Computed values

Crystal & Symmetry & Functional & net spin moment [Bohr magnetons per atom] \\
\hline
ZrTa₅C₃ & P31m & DFT-r2SCAN & 0.00 \\
CsTlH & R3̄m & DFT-HSE06 & 0.00 \\
YPd₂Be₃ & Amm2 & DFT-r2SCAN & 0.00 \\
TlLaO2 & R-3m & DFT-r2SCAN & 0.00 \\
Ba₂RhGe & Amm2 & DFT-r2SCAN & 0.00 \\
Na₂Te₂ & Pbam & r2SCAN+rVV10 & 0.00 \\
Cu₄SI₂ & C2 & r2SCAN+D4 & 0.00 \\
TiGePo & P4/nmm & r2SCAN+rVV10 & 0.00 \\